Calculated properties

trigonal AlGa₅N₆ (aluminum gallium nitride) (P31m, #157) was studied in MACE-MPA-0 (machine-learned potential), where its bulk modulus equals 158 GPa.

Within PBE+D3(BJ), In substituting for Si (site 2 of 2) in Si3CO8 (C2) (1 in 12) is found to have a net magnetic moment of the simulation cell (spin only) of 1 Bohr magnetons and a maximum atom-resolved spin moment of 0.267 Bohr magnetons.

Within DFT (LDA), monoclinic Zr₂SnMoTe₈ (zirconium tin molybdenum telluride) (P2/m, #10) (remark: not the ground state) is found to have an electronic density of states near the Fermi level (within about 0.4 eV) of 0.588 states/eV per atom and a maximum atom-resolved spin moment of 0.014 Bohr magnetons.

Within DFT-PBEsol, the (11-20) surface of MnHgSSe (P3m1) (6.2 Å film) is found to have a magnetic moment per atom of 1.25 μ_B/atom.

tetragonal ordered Rb₀.₅Na₀.₅F (P4/mmm, #123) was studied in AM05, where its cell volume per atom equals 19.1 Å3/atom.

Within r2SCAN+rVV10, neutral H at an interstitial site in trigonal MoVS₂Se₂ (P3m1, #156) (24-atom supercell, elemental reference states) (remark: doubtful: it includes the strain energy of another functional's geometry) is found to have a formation energy of 0.12 eV.

The (110) surface of zinc-blende GaN (11.1 Å thick film) was studied in DFT (r2SCAN), where its IP equals 5.92 eV. As measured, GaN (P63mc) has an ionisation energy of 7.5 eV (p-type; sum of electron affinity and band gap).

Within DFT-PBEsol, tetragonal ordered CsCl₀.₅Br₀.₅ (P4/mmm, #123) is found to have an a of 5.891 Å and a c lattice constant of 4.168 Å.

tetragonal KCoMnAs₂ (potassium cobalt manganese arsenide) (I4̄m2, #119) was studied in DFT-PBEsol, where its formation energy equals -0.37 eV per atom.

CaCrF4 (I4/mcm) was studied in HSEsol, where its calculated width of the largest electronic gap close to EF equals 4.400 eV, its calculated occupied-unoccupied gap equals 4.400 eV and its maximum atom-resolved spin moment equals 3.721 Bohr magnetons.

Within vdW-DF, Ga substituting for Si (site 1 of 2) in HfZrSi2O8 (I-4) (1 in 4) is found to have a net magnetic moment of the simulation cell (spin only) of 0.992 Bohr magnetons and a maximum atom-resolved spin moment of 0.105 Bohr magnetons.

Within DFT (LDA), the (100) surface of monoclinic CoNiSi₄ (cobalt nickel silicide) (C2/m, #12) (12.3 Å thick film) (remark: doubtful: it includes the strain energy of another functional's geometry) is found to have a surface energy σ of 1.64 J m-2.

Within DFT-PBE, GeSi13 (R3m) is found to have a formation energy of 0.01 eV per atom.

Within DFT-PBEsol, the (110) surface of tetragonal intermetallic TiAuCu₂ (P4/mmm, #123) (4.5 Å thick film) is found to have a magnetic moment per atom of 0.10 μ_B/atom.

Within DFT (r2SCAN), the (010) surface of marcasite-type NaO₂ (11.1 Å thick film) is found to have an electronic density of states near the Fermi level (within about 0.2 eV) of 0.997 states/eV per atom.

Within DFT-PBEsol, orthorhombic intermetallic MnFeNi₂ (Pmmm, #47) (remark: not the ground state) is found to have an electronic density of states near the Fermi level (within about 0.2 eV) of 1.258 states/eV per atom, a mean Fermi velocity ⟨vF⟩ of 2.236 10⁵ m/s, a spin polarization around the Fermi energy of 39.14 % and a maximum atom-resolved spin moment of 2.280 Bohr magnetons.